{"formula": "YPd2Al3", "sg": "P6/mmm, No. 191", "case": "biaxial ε∥ = +3%, (10-10) plane", "xc": "PBEsol", "remark": "without LO-TO splitting", "top optical phonon [cm⁻¹]": 450}
{"formula": "Ba2LuAsO6", "sg": "Fm-3m, No. 225", "xc": "vdW-DF2", "remark": "without LO-TO splitting", "top optical phonon [cm⁻¹]": 645}
{"formula": "titanium diselenide", "sg": "P6_3mc, No. 186", "case": "(0001)-plane biaxial strain: +1.6%, cell clamped out of plane", "xc": "optB88-vdW", "remark": "without LO-TO splitting", "top optical phonon [cm⁻¹]": 286}
{"formula": "NaK4NBr2", "sg": "R-3m", "xc": "MACE-MPA-0 (machine-learned potential)", "remark": "doubtful: it relaxed to a cell whose proportions differ from the given one's by over 8%", "lowest optical phonon at the zone centre (negative if imaginary) [cm⁻¹]": 40.15}